DFT results

Formula & Space group & Functional & Remark & Energy of mixing from Ba2ZnSeO6 and Sr2ZnSeO6 in the Fm-3m structure [meV/atom] \\
\hline
BaSrZnSeO6 & F-43m, #216 & HSEsol & doubtful: the cell and its end members may not have kept one structure & 9.255 \\